DFT results

- tetragonal Sr4SCl6 in P4_2/nmc: r2SCAN+rVV10 shifted to the HSE06 gap photon energy hν at the 1 per micron onset of direct absorption 5.29 eV, calculated offset of the absorption onset above the band gap 0.08 eV, photon energy hν at the 10 per micron onset of direct absorption 5.82 eV, direct absorption coefficient at 589 nm 0.00 per μm, ideal solar cell efficiency η (thickness L = 0.5 μm, direct absorption) 0.0 %
- monoclinic indium aluminum sulfide (InAlS3) in P2_1/m: r2SCAN+rVV10 shifted to the HSE06 gap photon energy hν at the 1 per micron onset of direct absorption 3.08 eV, calculated offset of the absorption onset above the band gap 0.29 eV, photon energy hν at the 10 per micron onset of direct absorption 3.67 eV, direct absorption coefficient at 589 nm 0.00 per μm, ideal solar cell efficiency η (thickness L = 0.5 μm, direct absorption) 3.8 %
- monoclinic strontium uranium oxide (Sr2UO5) in P2_1/c: r2SCAN shifted to the HSE06 gap photon energy hν at the 1 per micron onset of direct absorption 4.51 eV, calculated offset of the absorption onset above the band gap 0.42 eV, photon energy hν at the 10 per micron onset of direct absorption 5.03 eV, direct absorption coefficient at 589 nm 0.00 per μm, ideal solar cell efficiency η (thickness L = 0.5 μm, direct absorption) 0.0 %
- orthorhombic K3TiO4F3 in Cmcm: r2SCAN shifted to the HSE06 gap photon energy hν at the 1 per micron onset of direct absorption 4.68 eV, calculated offset of the absorption onset above the band gap 0.08 eV, photon energy hν at the 10 per micron onset of direct absorption 4.82 eV, direct absorption coefficient at 589 nm 0.00 per μm, ideal solar cell efficiency η (thickness L = 0.5 μm, direct absorption) 0.0 %
- monoclinic rubidium potassium iodide (Rb5KI6) in C2/m: r2SCAN+rVV10 shifted to the HSE06 gap photon energy hν at the 1 per micron onset of direct absorption 4.95 eV, calculated offset of the absorption onset above the band gap 0.02 eV, photon energy hν at the 10 per micron onset of direct absorption 5.79 eV, direct absorption coefficient at 589 nm 0.00 per μm, ideal solar cell efficiency η (thickness L = 0.5 μm, direct absorption) 0.0 %
- brucite-type cadmium hydroxide: r2SCAN+rVV10 shifted to the HSE06 gap photon energy hν at the 1 per micron onset of direct absorption 4.00 eV, calculated offset of the absorption onset above the band gap 0.57 eV, photon energy hν at the 10 per micron onset of direct absorption 4.85 eV, direct absorption coefficient at 589 nm 0.00 per μm, ideal solar cell efficiency η (thickness L = 0.5 μm, direct absorption) 0.0 %
- monoclinic HoSmNCl3 in C2/m: r2SCAN+rVV10 shifted to the HSE06 gap (remark: 4f levels left out) photon energy hν at the 1 per micron onset of direct absorption 3.94 eV, calculated offset of the absorption onset above the band gap 0.88 eV, photon energy hν at the 10 per micron onset of direct absorption 4.63 eV, direct absorption coefficient at 589 nm 0.00 per μm, ideal solar cell efficiency η (thickness L = 0.5 μm, direct absorption) 0.1 %
- trigonal nickel uranium oxide (NiU2O6) in P321: r2SCAN+U shifted to the HSE06 gap photon energy hν at the 1 per micron onset of direct absorption 3.85 eV, calculated offset of the absorption onset above the band gap 0.21 eV, photon energy hν at the 10 per micron onset of direct absorption 4.61 eV, direct absorption coefficient at 589 nm 0.00 per μm, ideal solar cell efficiency η (thickness L = 0.5 μm, direct absorption) 0.2 %
- monoclinic C15H22O2 in P2_1: r2SCAN+rVV10 shifted to the HSE06 gap photon energy hν at the 1 per micron onset of direct absorption 4.32 eV, calculated offset of the absorption onset above the band gap 0.06 eV, photon energy hν at the 10 per micron onset of direct absorption 5.08 eV, direct absorption coefficient at 589 nm 0.00 per μm, ideal solar cell efficiency η (thickness L = 0.5 μm, direct absorption) 0.0 %
- monoclinic MoOF4 (molybdenum oxytetrafluoride) in P2_1/c: r2SCAN+rVV10 shifted to the HSE06 gap photon energy hν at the 1 per micron onset of direct absorption 5.59 eV, calculated offset of the absorption onset above the band gap 0.02 eV, photon energy hν at the 10 per micron onset of direct absorption 6.39 eV, direct absorption coefficient at 589 nm 0.00 per μm, ideal solar cell efficiency η (thickness L = 0.5 μm, direct absorption) 0.0 %
- PbBi2Fe2TiO9 in Cmm2: r2SCAN+U shifted to the HSE06 gap photon energy hν at the 1 per micron onset of direct absorption 3.59 eV, calculated offset of the absorption onset above the band gap 0.57 eV, photon energy hν at the 10 per micron onset of direct absorption 3.90 eV, direct absorption coefficient at 589 nm 0.00 per μm, ideal solar cell efficiency η (thickness L = 0.5 μm, direct absorption) 0.8 %
- Rb3CePr2S6 in C2/m: r2SCAN+rVV10 shifted to the HSE06 gap (remark: 4f levels left out) photon energy hν at the 1 per micron onset of direct absorption 3.14 eV, calculated offset of the absorption onset above the band gap 0.26 eV, photon energy hν at the 10 per micron onset of direct absorption 5.26 eV, direct absorption coefficient at 589 nm 0.00 per μm, ideal solar cell efficiency η (thickness L = 0.5 μm, direct absorption) 2.9 %
- hexagonal cesium rubidium gadolinium oxide (CsRbGd2O4) in P-6m2: r2SCAN shifted to the HSE06 gap photon energy hν at the 1 per micron onset of direct absorption 4.66 eV, calculated offset of the absorption onset above the band gap 0.22 eV, photon energy hν at the 10 per micron onset of direct absorption 5.55 eV, direct absorption coefficient at 589 nm 0.00 per μm, ideal solar cell efficiency η (thickness L = 0.5 μm, direct absorption) 0.0 %
- monoclinic C22H14BrN3 in Cc: r2SCAN+rVV10 shifted to the HSE06 gap photon energy hν at the 1 per micron onset of direct absorption 3.17 eV, calculated offset of the absorption onset above the band gap 0.02 eV, photon energy hν at the 10 per micron onset of direct absorption 3.17 eV, direct absorption coefficient at 589 nm 0.00 per μm, ideal solar cell efficiency η (thickness L = 0.5 μm, direct absorption) 2.2 %
- KGa2VO6 in C2/c: r2SCAN shifted to the HSE06 gap photon energy hν at the 1 per micron onset of direct absorption 4.77 eV, calculated offset of the absorption onset above the band gap 0.19 eV, photon energy hν at the 10 per micron onset of direct absorption 5.04 eV, direct absorption coefficient at 589 nm 0.00 per μm, ideal solar cell efficiency η (thickness L = 0.5 μm, direct absorption) 0.0 %
- monoclinic zinc tantalum oxide (Zn2Ta2O7) in C2/m: r2SCAN shifted to the HSE06 gap photon energy hν at the 1 per micron onset of direct absorption 5.48 eV, calculated offset of the absorption onset above the band gap 0.34 eV, photon energy hν at the 10 per micron onset of direct absorption 5.63 eV, direct absorption coefficient at 589 nm 0.00 per μm, ideal solar cell efficiency η (thickness L = 0.5 μm, direct absorption) 0.0 %
- orthorhombic YDyS2Br2 in Pmm2: r2SCAN+rVV10 shifted to the HSE06 gap (remark: 4f levels left out) photon energy hν at the 1 per micron onset of direct absorption 4.23 eV, calculated offset of the absorption onset above the band gap 0.43 eV, photon energy hν at the 10 per micron onset of direct absorption 4.37 eV, direct absorption coefficient at 589 nm 0.00 per μm, ideal solar cell efficiency η (thickness L = 0.5 μm, direct absorption) 0.0 %
- monoclinic potassium thallium yttrium chloride (KTl2YCl6) in P2_1/c: r2SCAN+rVV10 shifted to the HSE06 gap photon energy hν at the 1 per micron onset of direct absorption 5.38 eV, calculated offset of the absorption onset above the band gap 0.09 eV, photon energy hν at the 10 per micron onset of direct absorption 5.50 eV, direct absorption coefficient at 589 nm 0.00 per μm, ideal solar cell efficiency η (thickness L = 0.5 μm, direct absorption) 0.0 %
- Y2MnSnO6 in R3: r2SCAN+U shifted to the HSE06 gap photon energy hν at the 1 per micron onset of direct absorption 4.27 eV, calculated offset of the absorption onset above the band gap 0.93 eV, photon energy hν at the 10 per micron onset of direct absorption 4.92 eV, direct absorption coefficient at 589 nm 0.00 per μm, ideal solar cell efficiency η (thickness L = 0.5 μm, direct absorption) 0.2 %
- orthorhombic La5Ge3N9 in Aea2: r2SCAN shifted to the HSE06 gap photon energy hν at the 1 per micron onset of direct absorption 3.41 eV, calculated offset of the absorption onset above the band gap 0.28 eV, photon energy hν at the 10 per micron onset of direct absorption 3.82 eV, direct absorption coefficient at 589 nm 0.00 per μm, ideal solar cell efficiency η (thickness L = 0.5 μm, direct absorption) 1.7 %
- tetragonal potassium manganese chloride (K4Mn3Cl10) in I4/mmm: r2SCAN+U+rVV10 shifted to the HSE06 gap photon energy hν at the 1 per micron onset of direct absorption 5.66 eV, calculated offset of the absorption onset above the band gap 0.22 eV, photon energy hν at the 10 per micron onset of direct absorption 5.79 eV, direct absorption coefficient at 589 nm 0.00 per μm, ideal solar cell efficiency η (thickness L = 0.5 μm, direct absorption) 0.0 %
- orthorhombic calcium bismuth gallium oxide (CaBiGaO4) in Cmcm: r2SCAN shifted to the HSE06 gap photon energy hν at the 1 per micron onset of direct absorption 3.48 eV, calculated offset of the absorption onset above the band gap 0.72 eV, photon energy hν at the 10 per micron onset of direct absorption 3.53 eV, direct absorption coefficient at 589 nm 0.00 per μm, ideal solar cell efficiency η (thickness L = 0.5 μm, direct absorption) 1.1 %
- orthorhombic cesium potassium europium iodide (CsKEu2I6) in Amm2: r2SCAN+rVV10 shifted to the HSE06 gap photon energy hν at the 1 per micron onset of direct absorption 3.41 eV, calculated offset of the absorption onset above the band gap 0.10 eV, photon energy hν at the 10 per micron onset of direct absorption 4.17 eV, direct absorption coefficient at 589 nm 0.00 per μm, ideal solar cell efficiency η (thickness L = 0.5 μm, direct absorption) 1.7 %
- KTlUCl6 in P-31c: r2SCAN+U shifted to the HSE06 gap photon energy hν at the 1 per micron onset of direct absorption 3.25 eV, calculated offset of the absorption onset above the band gap 0.07 eV, photon energy hν at the 10 per micron onset of direct absorption 4.53 eV, direct absorption coefficient at 589 nm 0.00 per μm, ideal solar cell efficiency η (thickness L = 0.5 μm, direct absorption) 0.7 %